Within phonons at Γ and the response to a field (r2SCAN+rVV10), CsBi5S8 in C2/m is found to have a static dielectric constant used in AMSET of 52.0 and an effective polar phonon frequency in energy units of 26 meV.
Within phonons at Γ and the response to a field (r2SCAN), Zn2Si2SbAs3 in C2 is found to have a static dielectric constant used in AMSET of 13.6 and an effective polar phonon frequency in energy units of 32 meV.
Within phonons at Γ and the response to a field (r2SCAN+rVV10), La3CuGeSe7 in P63 is found to have a static dielectric constant used in AMSET of 15.5 and an effective polar phonon frequency in energy units of 22 meV.
Within phonons at Γ and the response to a field (r2SCAN+rVV10), Ge2SiSe6 in C2/c is found to have a static dielectric constant used in AMSET of 9.7 and an effective polar phonon frequency in energy units of 25 meV.
Na2ZnS2 in Ibam was studied in phonons at Γ and the response to a field (r2SCAN), where its static dielectric constant used in AMSET equals 10.9 and its effective polar phonon frequency in energy units equals 33 meV.
Mg3ZnTe4 in P-43m (temperature: 900, bands: hse06, carriers: holes, doping: 19) was studied in phonons at Γ and the response to a field (r2SCAN+rVV10), where its static dielectric constant used in AMSET equals 8.0 and its effective polar phonon frequency in energy units equals 32 meV.
Within phonons at Γ and the response to a field (r2SCAN), Cu2InAlTeS3 in P1 is found to have a static dielectric constant used in AMSET of 10.5 and an effective polar phonon frequency in energy units of 34 meV.
Within phonons at Γ and the response to a field (r2SCAN), Ga2SiS in I-42d is found to have a static dielectric constant used in AMSET of 13.9 and an effective polar phonon frequency in energy units of 36 meV.
Within phonons at Γ and the response to a field (r2SCAN), chalcopyrite zinc germanium arsenide (temperature: 600, bands: hse06, carriers: electrons, doping: 19) is found to have a static dielectric constant used in AMSET of 15.1 and an effective polar phonon frequency in energy units of 33 meV.
Within phonons at Γ and the response to a field (r2SCAN+rVV10), Ba3CeSe7 in Imm2 is found to have a static dielectric constant used in AMSET of 14.3 and an effective polar phonon frequency in energy units of 20 meV.
magnesium tetraboride in Pnma was studied in phonons at Γ and the response to a field (r2SCAN), where its static dielectric constant used in AMSET equals 22.0 and its effective polar phonon frequency in energy units equals 37 meV.
Sn3S4 in C2/m was studied in phonons at Γ and the response to a field (r2SCAN+rVV10), where its static dielectric constant used in AMSET equals 36.7 and its effective polar phonon frequency in energy units equals 23 meV.
Within phonons at Γ and the response to a field (r2SCAN+rVV10), RbK2Ag3P2 in R-3m is found to have a static dielectric constant used in AMSET of 10.8 and an effective polar phonon frequency in energy units of 17 meV.
Within phonons at Γ and the response to a field (r2SCAN), stannite copper zinc silicon sulfide is found to have a static dielectric constant used in AMSET of 9.1 and an effective polar phonon frequency in energy units of 37 meV.
Within phonons at Γ and the response to a field (r2SCAN+rVV10), MgCd2S3 in Cmc21 is found to have a static dielectric constant used in AMSET of 7.8 and an effective polar phonon frequency in energy units of 39 meV.
Within phonons at Γ and the response to a field (r2SCAN), Mg5Se4S in Cmc21 (temperature: 900, bands: hse06, carriers: electrons, doping: 19) is found to have a static dielectric constant used in AMSET of 6.7 and an effective polar phonon frequency in energy units of 44 meV.
Sr2CaP2 in Cmc21 was studied in phonons at Γ and the response to a field (r2SCAN+rVV10), where its static dielectric constant used in AMSET equals 14.4 and its effective polar phonon frequency in energy units equals 30 meV.
CaBi2Se4 in R-3m (temperature: 900, carriers: electrons, doping: 19) was studied in phonons at Γ and the response to a field (r2SCAN+rVV10), where its static dielectric constant used in AMSET equals 33.3 and its effective polar phonon frequency in energy units equals 21 meV.
Within phonons at Γ and the response to a field (r2SCAN), Li2CdGeS4 in Pmn21 (temperature: 300, bands: hse06, carriers: holes, doping: 19) is found to have a static dielectric constant used in AMSET of 7.5 and an effective polar phonon frequency in energy units of 37 meV.
Hg2Cd2ZnTe5 in C2 (temperature: 900, bands: hse06, carriers: holes, doping: 19) was studied in phonons at Γ and the response to a field (r2SCAN+rVV10), where its static dielectric constant used in AMSET equals 14.7 and its effective polar phonon frequency in energy units equals 14 meV.
silicon monoselenide in Cmc21 (temperature: 600, bands: hse06, carriers: holes, doping: 19) was studied in phonons at Γ and the response to a field (r2SCAN), where its static dielectric constant used in AMSET equals 10.1 and its effective polar phonon frequency in energy units equals 15 meV.
Within phonons at Γ and the response to a field (r2SCAN), Cu2CdSiSe2S2 in C2 is found to have a static dielectric constant used in AMSET of 10.3 and an effective polar phonon frequency in energy units of 25 meV.
Within phonons at Γ and the response to a field (r2SCAN+rVV10), Si2BP in I-42d (temperature: 900, bands: hse06, carriers: electrons, doping: 19) is found to have a static dielectric constant used in AMSET of 11.8 and an effective polar phonon frequency in energy units of 81 meV.
Within phonons at Γ and the response to a field (r2SCAN+rVV10), Pb2Te3 in C2/c (temperature: 600, carriers: holes, doping: 19) is found to have a static dielectric constant used in AMSET of 75.1 and an effective polar phonon frequency in energy units of 12 meV.
Within phonons at Γ and the response to a field (r2SCAN+rVV10), MgHgCd2S4 in I-42m is found to have a static dielectric constant used in AMSET of 10.0 and an effective polar phonon frequency in energy units of 28 meV.
Within phonons at Γ and the response to a field (r2SCAN), Rb2HgSnTe4 in I-42m is found to have a static dielectric constant used in AMSET of 11.3 and an effective polar phonon frequency in energy units of 14 meV.
Within phonons at Γ and the response to a field (r2SCAN+rVV10), Cd4TeS3 in I-42m (temperature: 300, bands: hse06, carriers: electrons, doping: 19) is found to have a static dielectric constant used in AMSET of 9.6 and an effective polar phonon frequency in energy units of 32 meV.
Within phonons at Γ and the response to a field (r2SCAN), Cu2CdSiSeS3 in Pmn21 (temperature: 600, bands: hse06, carriers: electrons, doping: 19) is found to have a static dielectric constant used in AMSET of 9.6 and an effective polar phonon frequency in energy units of 28 meV.
Within phonons at Γ and the response to a field (r2SCAN+rVV10), TlBr2 in Pnna is found to have a static dielectric constant used in AMSET of 11.0 and an effective polar phonon frequency in energy units of 10 meV.
Within phonons at Γ and the response to a field (r2SCAN+rVV10), Cd3SeS2 in Cmc21 (temperature: 600, bands: hse06, carriers: electrons, doping: 19) is found to have a static dielectric constant used in AMSET of 9.1 and an effective polar phonon frequency in energy units of 32 meV.
ZnBeO2 in I-42d (temperature: 300, bands: hse06, carriers: electrons, doping: 19) was studied in phonons at Γ and the response to a field (r2SCAN), where its static dielectric constant used in AMSET equals 8.5 and its effective polar phonon frequency in energy units equals 76 meV.
AgMg2GaS4 in I-42m was studied in phonons at Γ and the response to a field (r2SCAN+rVV10), where its static dielectric constant used in AMSET equals 7.2 and its effective polar phonon frequency in energy units equals 46 meV.